* SrCuV2O7 (Pnma): r2SCAN shifted to the HSE06 gap photon energy hν at the 1 per micron onset of direct absorption 4.02 eV, theoretical E_onset − E_g 0.40 eV, photon energy hν at the 10 per micron onset of direct absorption 5.22 eV, direct absorption coefficient at 589 nm 0.00 per μm, ideal solar cell efficiency η (thickness L = 0.5 μm, direct absorption) 0.0 %
* Ti3Mn2RuSi3 (Amm2): r²SCAN net spin moment 0.0 μB per atom
* Zr6GaTe (I4/mmm): r²SCAN V/N 22 Å³ per atom
* Ni4Pd (Immm): r²SCAN first-neighbor distance r(Ni–Ni) 2.41 Å, first-neighbor distance r(Pd–Pd) 2.57 Å
* pyrite-type osmium ditelluride: r²SCAN absorption cross section per unit volume of a small sphere in water from 400 to 700 nm 3.9 μm²/μm³, absorption cross section per unit volume of a small sphere in water from 700 to 1350 nm 0.46 μm²/μm³
* RhCuIn2 (P4/mmm): r²SCAN Rh 4d partial density of states at the Fermi level per eV per Rh atom 0.58, Cu 3d partial density of states at the Fermi level per eV per Cu atom 0.073, In 5s partial density of states at the Fermi level per eV per In atom 0.057, In 5p partial density of states at the Fermi level per eV per In atom 0.27
* ZnScMo3O8 (Cc): r2SCAN+U hole effective mass m_h* at 2° from [100] 2.4 m_e, hole eff. mass (2° from ab-plane normal) 47 m_e
* Sr2Pd3PtIn4 (P-4m2): r²SCAN CIELAB lightness L* 86, CIE a* -4, b* value 15, C* 15
* ordered Rb0.5K0.5RuS2 (C2): HSE max. abs. magnetic moment per Ru atom (within atomic spheres) 1.23 μ_B
* Tl3CeBr6 (P2_1/c): r2SCAN+U average Bader charge of Tl 0.72 e, average Bader charge of Ce 1.99 e, average Bader charge of Br -0.69 e
* Ba2ScRhO6 (Fm-3m): r²SCAN Ba-site V_zz 0.00 ×10²¹ V/m², Sc-site V_zz 0.00 ×10²¹ V/m², Rh-site V_zz 0.00 ×10²¹ V/m², O-site V_zz 8.07 ×10²¹ V/m², asymmetry parameter of the electric field gradient at O 0.00, magnitude of the O quadrupole coupling constant 4.99 MHz
* TaFeGe (P4/nmm): r²SCAN theoretical energy band gap 0.0 eV
* xenotime YPO4 (I41/amd): HSE theoretical energy band gap 7.8 eV [lab value: band gap = 8.1 eV]
* KLiZrTe3 (P2_1/m): r2SCAN+rVV10 magnitude of the Li quadrupole coupling constant 0.020 MHz, highest nuclear quadrupole resonance frequency of lithium 0.010 MHz, Zr-site V_zz -3.19 ×10²¹ V/m², asymmetry parameter of the electric field gradient at Zr 0.11, magnitude of the Zr quadrupole coupling constant 13.6 MHz, highest nuclear quadrupole resonance frequency of zirconium 4.06 MHz
* Sr2AgGe3 (Fmmm): r²SCAN bare intraband plasma frequency ħω_p 1.64 eV, smallest eigenvalue of the unscreened plasma frequency tensor 1.31 eV, lowest volume plasmon energy E_p 12.41 eV, solar-weighted absorptance of an optically thick sample 57 %, visible light transmittance of a 10 nm film 25 %, hyperbolic bandwidth 0.00 eV
* HgInSCl (R3m): HSE theoretical smallest valence-to-conduction band separation at the same k-point 1.92 eV, bandgap calculated with spin–orbit coupling (SOC) 1.51 eV, theoretical minimum vertical band gap in the presence of SOC 1.92 eV
* chalcopyrite zinc germanium arsenide: r²SCAN m* of holes parallel to the (001) plane 0.33 m_e, m_h* (∥ c) 0.27 m_e [lab value: hole mass = 0.4 m_e (chalcopyrite)]
* Ba2AuAs (R3m): r2SCAN+rVV10 E_form -1.0 eV/atom
* C28H28Cl6Fe2N4O2S2 (P-1): r2SCAN + spin-orbit coupling r2SCAN gap with SOC 2.39 eV
* Li4Ba3Sn8 (C2/m): r²SCAN average Bader charge of Li 0.85 e, average Bader charge of Ba 1.26 e, average Bader charge of Sn -0.90 e
* Na5WO6 (C2/m): r²SCAN net spin moment 0.1 μB per atom
* Ti2Nb4C3S3 (C2/c): r²SCAN N(E_F) 0.30 per eV per atom
* Rb2K3TlBr6 (C2/m): r2SCAN+rVV10 shifted to the HSE06 gap photon energy hν at the 1 per micron onset of direct absorption 4.81 eV, theoretical E_onset − E_g 0.05 eV, photon energy hν at the 10 per micron onset of direct absorption 5.23 eV, direct absorption coefficient at 589 nm 0.00 per μm, ideal solar cell efficiency η (thickness L = 0.5 μm, direct absorption) 0.0 %
* Sc4Zn3Ga (R-3m): r²SCAN real part of the dielectric function at 633 nm 1.7, ε_2 at 633 nm 21